Task: estimate the G0W0@r²SCAN result for SnHPO4 (stannous hydrogen phosphate) (P21/c).
Answer: calculated difference between the direct and fundamental G0W0 band gaps without excitonic effects 0.00 eV